rev-vdW-DF2 gives the band of the C-H stretch of CH2 bonded to two Mo and O (the lower in wavenumber of 2 such; one mode per cell) at the reacting site after the step OMe* → H2C=O* + H* (earlier: OMe is adsorbed alone) on pristine Mo(110) (lateral cell size 1.1 nm²) (remark: such values missed their lab check in r2SCAN+rVV10; the product may have lower forms) a harmonic vibrational frequency of 2417 1/cm.

HSE06 at r2SCAN's lattice gives a W–H defect pair (W<sub>Hf</sub>–H<sub>i</sub>) in ordered Hf<sub>0.5</sub>Zr<sub>0.5</sub>O<sub>2</sub> (Pc, No. 7) (polar orthorhombic phase, Hf and Zr in alternate (001) planes, charge 0, C1 symmetry, local vibrational mode: the highest of 3, mainly a stretch of W-H) a harmonic frequency of 2117 1/cm.

GGA-PBEsol gives the band of the bend of OH bonded to Al and Hf (the lower in wavenumber of 2 such; one mode per cell) at the reacting site after the step O-H* + HfCl4 → O-HfCl3* + HCl on hydroxylated α-Al<sub>2</sub>O<sub>3</sub>(1-102) surface with 4.1 terminal and 4.1 bridging OH groups per nm² (lateral cell size 1.2 nm²) (remark: such values missed their lab check in r2SCAN+rVV10; the product may have lower forms) a harmonic vibrational frequency of 819 1/cm.

GGA-PBEsol predicts that the band of the symmetric N-C stretch of CH2 bonded to C and N (mixed with the rock of CH3 bonded to C; C-C stretch of CH3 bonded to C; one mode per cell) at the reacting site after the step O-H* + Hf(NEt2)4 → O-Hf(NEt2)3* + HNEt2 on OH-terminated α-cristobalite SiO<sub>2</sub>(101) with 4.9 single Si-OH groups per nm² (lateral cell size 1.6 nm²) (remark: such values missed their lab check in r2SCAN+rVV10; the product may have lower forms) has a harmonic vibrational frequency of 839 1/cm.

r2SCAN+rVV10 predicts that the band of the Si-Si stretch of SiH bonded to two Cl and Si (mixed with the symmetric Si-Cl stretch of Cl bonded to Si; motion of the slab's own bonds; one mode per cell) at the reacting site after the step SiH2Cl2(g) → SiHCl2* + H* (at an adatom and the nearest rest atom (bare Si and bare Si)) on clean Si(111)(2×2) with adatoms (lateral cell size 1.5 nm²) (remark: the product may have lower forms; less sure, as it couples to atoms that were held) has a harmonic vibrational frequency of 449 1/cm and a vibrational wavenumber in the harmonic approximation with hydrogen exchanged for deuterium of 441 1/cm.

r2SCAN+rVV10 predicts that the band of the bend of OH bonded to Ga and Hf (the lower in wavenumber of 2 such; one mode per cell) at the reacting site after the step O-H* + GaEt3 → O-GaEt2* + C2H6 on hydroxylated (-111) face of monoclinic-phase HfO<sub>2</sub> with singly coordinated OH at 2.3 nm⁻² and bridging OH at 2.3 nm⁻² (lateral cell size 1.3 nm²) (remark: such values missed their lab check in r2SCAN+rVV10; the product may have lower forms) has a harmonic vibrational frequency of 595 1/cm and a vibrational wavenumber in the harmonic approximation with hydrogen exchanged for deuterium of 438 1/cm.

r2SCAN+rVV10 gives a gain peak (mostly the Si-H stretch of SiH2 bonded to two O; the higher in wavenumber of 2 such) in the infrared difference spectrum (after less before, reacting groups only, field normal to the surface, 20 cm-1 line width) of the step O-H* + O-SiH2(NHtBu)* → (O)2SiH2* + tBuNH2 (earlier: SiH2(NHtBu)2 binds at O-H and loses NHtBu as tBuNH2) on a-InGaZnO<sub>4</sub> with 6.9 surface OH sites per nm² (lateral cell size 1.2 nm²) (remark: such values missed their lab check in r2SCAN+rVV10; one small patch, and a learned potential made the glass; the product may have lower forms) a harmonic vibrational frequency of 2213 1/cm.

GGA-PBEsol gives the band of the Ir-O stretch of O bonded to Ir and Ru (2 modes per cell) at the reacting site after the step RuO4 → RuO3* + O* on bare Ir(111) (1.0 nm² cell) (remark: such values missed their lab check in r2SCAN+rVV10; the product may have lower forms) an intensity-weighted band centre (harmonic) of 481 1/cm.